Formula & Symmetry & Method & Result \\
\hline
MnMgCu2S4 & I-42m, no. 121 & r²SCAN & interband ε2 (3 eV) 4.1; interband ε2 (5 eV) 2.7 \\
Fe2CoGaN & P4/mmm & r²SCAN & interband ε2 (0.5 eV) 38; interband ε2 (0.75 eV) 44; interband ε2 (1 eV) 37; interband ε2 (1.25 eV) 24; interband ε2 (1.5 eV) 21; interband ε2 (2 eV) 15 \\